Calculated properties

bare W(110), surface W atom (bonded to H and 10 W, and to C and Si of the adsorbate; 0.1 Å above the adsorbate-free surface's top heavy atom; one of 2 alike) beside reacted SiHMe3 (split into C3H9Si (on W) and H (on W)), coverage 0.88 per nm² by RPBE ΔSCF on r²SCAN+rVV10 geometries (remark: its lab check passed, but had no case like this; other products may be lower) => W 4f7/2 core-level binding energy relative to EF (calibrated against one experimental peak) 31.34 eV, EB(W 4f7/2) − EB(substrate W 4f7/2) -0.05 eV